DFT results

Q: What does rev-vdW-DF2 give for the Ni(PF3)* ⟶ Ni* + PF3* dissociation on the Al-terminated (10-11) facet of Ni2Al3 (remark: the barrier may be too low, as DFT didn't follow the whole path; an earlier saddle may be higher)?
A: The Ni–P distance in the transition state, breaking bond is 2.98 angstrom, the absolute value of the transition-state imaginary frequency, frozen slab is 16 cm-1, the net Bader charge on the adsorbate in the activated complex is -2.45 e and the ZPE correction to the forward barrier is -0.05 eV.